{"formula": "amorphous phase of InGaZnO4 (270 K/ps quench)", "case": "Ga atom (neighbours O at 1.81, 1.87 and 1.88 Å; H at 1.62 Å; nearest metal Zn at 2.83 Å; 1.62 Å from the defect) at an O vacancy holding one H (charge 0; as H on metal; the missing O was bonded to 2 In and 1 Ga; nearest metals Ga at 1.7 Å, In at 2.3 Å, In at 3.3 Å, Ga at 3.5 Å and Zn at 3.7 Å)", "xc": "LAK on r2SCAN geometries", "remark": "a learned potential made the glass; this form is never the stable one in HSE06", "net s spin on the atom (in its PAW sphere) [electrons]": 0.003, "net p spin on the atom (in its PAW sphere) [electrons]": 0.005, "net d spin on the atom (in its PAW sphere) [electrons]": 0.001}
{"formula": "a-In–Ga–Zn–O with cation ratio In:Ga:Zn = 4:1:1", "case": "In atom (neighbours O at 2.11, 2.11, 2.12, 2.14 and 2.22 Å; nearest metal In at 3.25 Å; 2.69 Å from the defect) at interstitial H (charge 0; as H on metal; nearest metals Zn at 1.7 Å, In at 2.5 Å, In at 2.7 Å, Zn at 2.9 Å and In at 3.1 Å)", "xc": "r2SCAN", "remark": "a learned potential made the glass; the structure isn't a minimum in HSE06; this form is never the stable one in HSE06", "net s spin on the atom (in its PAW sphere) [electrons]": -0.003, "net p spin on the atom (in its PAW sphere) [electrons]": -0.003, "net d spin on the atom (in its PAW sphere) [electrons]": -0.001}
{"formula": "a-In–Ga–Zn–O with cation ratio In:Ga:Zn = 2:3:1", "case": "O atom (neighbours Ga at 1.86 Å (which has 4 O), Ga at 1.91 Å (3 O), In at 2.13 Å (5 O); 2.87 Å from the defect) at an O vacancy (charge +1; the missing O was bonded to 2 Ga and 1 Zn; nearest metals Ga at 1.8 Å, Zn at 2.0 Å, In at 2.5 Å, Ga at 3.0 Å and Zn at 3.2 Å)", "xc": "HSE06 on r2SCAN geometries", "remark": "a learned potential made the glass; it may ionize in a larger cell; this form is never the stable one in HSE06", "net s spin on the atom (in its PAW sphere) [electrons]": 0.011, "net p spin on the atom (in its PAW sphere) [electrons]": 0.041}
{"formula": "a-In–Ga–Zn–O with cation ratio In:Ga:Zn = 1:3:6", "case": "O atom (neighbours Ga at 1.85 Å (which has 4 O), Zn at 1.97 Å (5 O), Zn at 1.99 Å (4 O), Zn at 2.19 Å (5 O); 2.39 Å from the defect) at interstitial H (charge 0; as H on metal; nearest metals Zn at 1.8 Å, Zn at 2.4 Å, Ga at 2.7 Å, Ga at 2.8 Å and In at 3.3 Å)", "xc": "LAK on r2SCAN geometries", "remark": "a learned potential made the glass; the structure isn't a minimum in HSE06; this form is never the stable one in HSE06", "net s spin on the atom (in its PAW sphere) [electrons]": 0.006, "net p spin on the atom (in its PAW sphere) [electrons]": 0.099}
{"formula": "amorphous In-Zn-O with In:Zn = 2:1", "case": "In atom (neighbours O at 2.08, 2.08, 2.10 and 2.24 Å; nearest metal Zn at 3.18 Å; 1.9 Å from the defect) with the most spin in its sphere at an O vacancy (charge +1; the missing O was bonded to 3 In; nearest metals In at 1.9 Å, In at 2.1 Å, In at 2.2 Å, Zn at 3.5 Å and Zn at 3.6 Å)", "xc": "LAK on r2SCAN geometries", "remark": "a learned potential made the glass; the structure isn't a minimum in HSE06; it may ionize in a larger cell; this form is never the stable one in HSE06", "net s spin on the atom (in its PAW sphere) [electrons]": 0.070, "net p spin on the atom (in its PAW sphere) [electrons]": 0.057, "net d spin on the atom (in its PAW sphere) [electrons]": 0.005}
{"formula": "amorphous In-Ga-O with In:Ga = 1:5", "case": "O atom (neighbours Ga at 1.84 Å (which has 4 O), Ga at 1.86 Å (4 O), In at 2.13 Å (5 O); 5.37 Å from the defect) at an O vacancy holding one H (charge 0; as H on metal; the missing O was bonded to 3 Ga; nearest metals Ga at 1.7 Å, Ga at 1.8 Å, Ga at 2.2 Å, Ga at 3.4 Å and Ga at 3.5 Å)", "xc": "r2SCAN", "remark": "a learned potential made the glass; it may ionize in a larger cell; this form is never the stable one in HSE06", "net s spin on the atom (in its PAW sphere) [electrons]": 0.013, "net p spin on the atom (in its PAW sphere) [electrons]": 0.044}
{"formula": "amorphous Ga-Zn-O with Ga:Zn = 1:1", "case": "H atom (neighbours Ga at 1.61 Å (which has 3 O), Zn at 1.86 Å (3 O); nearest O at 2.63 and 2.66 Å) at an O vacancy holding one H (charge 0; as H on metal; the missing O was bonded to 2 Ga and 2 Zn; nearest metals Ga at 1.8 Å, Ga at 1.8 Å, Zn at 2.3 Å, Zn at 2.3 Å and Zn at 3.5 Å)", "xc": "HSE06 on r2SCAN geometries", "remark": "a learned potential made the glass; this form is never the stable one in HSE06", "net s spin on the atom (in its PAW sphere) [electrons]": 0.018}
{"formula": "amorphous In-Ga-Zn oxide (In:Ga:Zn = 10:1:1)", "case": "In atom (neighbours O at 2.11, 2.12, 2.13 and 2.15 Å; nearest metal In at 3.32 Å; 2.16 Å from the defect) with the most spin in its sphere at an O vacancy (charge +1; the missing O was bonded to 4 In; nearest metals In at 2.2 Å, In at 2.3 Å, In at 2.4 Å and In at 2.7 Å)", "xc": "HSE06 on r2SCAN geometries", "remark": "a learned potential made the glass; it may ionize in a larger cell; this form is never the stable one in HSE06", "net s spin on the atom (in its PAW sphere) [electrons]": 0.076, "net p spin on the atom (in its PAW sphere) [electrons]": 0.045, "net d spin on the atom (in its PAW sphere) [electrons]": 0.005}
{"formula": "amorphous In-Ga-O with In:Ga = 1:1", "case": "O atom (neighbours Ga at 1.87 Å (which has 5 O), In at 2.09 Å (6 O), In at 2.19 Å (4 O), In at 2.40 Å (6 O); 3.54 Å from the defect) at an O vacancy (charge +1; the missing O was bonded to 2 In and 1 Ga; nearest metals In at 2.0 Å, In at 3.0 Å, Ga at 3.1 Å, Ga at 3.2 Å and Ga at 3.3 Å)", "xc": "LAK on r2SCAN geometries", "remark": "a learned potential made the glass; this form is never the stable one in HSE06", "net s spin on the atom (in its PAW sphere) [electrons]": 0.008, "net p spin on the atom (in its PAW sphere) [electrons]": 0.064}
{"formula": "amorphous In-Ga-Zn oxide (In:Ga:Zn = 2:1:2)", "case": "In atom (neighbours O at 2.07, 2.19, 2.26 and 2.61 Å; nearest metal Zn at 2.89 Å; 2.74 Å from the defect) with the most spin in its sphere at an O vacancy holding one H (charge 0; as H on metal; the missing O was bonded to 1 In, 1 Ga and 1 Zn; nearest metals Ga at 1.8 Å, Zn at 1.9 Å, In at 2.7 Å, Zn at 3.0 Å and Zn at 3.3 Å)", "xc": "LAK on r2SCAN geometries", "remark": "a learned potential made the glass; it may ionize in a larger cell; this form is never the stable one in HSE06", "net s spin on the atom (in its PAW sphere) [electrons]": 0.221, "net p spin on the atom (in its PAW sphere) [electrons]": 0.087, "net d spin on the atom (in its PAW sphere) [electrons]": -0.005}
{"formula": "a-In–Ga–Zn–O with cation ratio In:Ga:Zn = 1:1:2", "case": "O atom (neighbours Ga at 1.81 Å (which has 3 O), In at 2.07 Å (5 O), In at 2.16 Å (5 O); 2.71 Å from the defect) at an O vacancy (charge +1; the missing O was bonded to 1 In and 2 Ga; nearest metals Ga at 1.8 Å, In at 2.3 Å, Ga at 3.0 Å, Zn at 3.1 Å and Ga at 3.4 Å)", "xc": "r2SCAN", "remark": "a learned potential made the glass; it may ionize in a larger cell; this form is never the stable one in HSE06", "net s spin on the atom (in its PAW sphere) [electrons]": 0.011, "net p spin on the atom (in its PAW sphere) [electrons]": 0.059}
{"formula": "a-In–Ga–Zn–O with cation ratio In:Ga:Zn = 1:1:4", "case": "Zn atom (neighbours O at 1.97, 2.04 and 2.06 Å; nearest metal Zn at 2.74 Å; 1.7 Å from the defect) with the most spin in its sphere at an O vacancy (charge +1; the missing O was bonded to 1 In and 3 Zn; nearest metals Zn at 1.7 Å, Zn at 1.7 Å, Zn at 1.9 Å, In at 2.4 Å and Ga at 3.6 Å)", "xc": "r2SCAN", "remark": "a learned potential made the glass; this form is never the stable one in HSE06", "net s spin on the atom (in its PAW sphere) [electrons]": 0.064, "net p spin on the atom (in its PAW sphere) [electrons]": 0.042, "net d spin on the atom (in its PAW sphere) [electrons]": -0.001}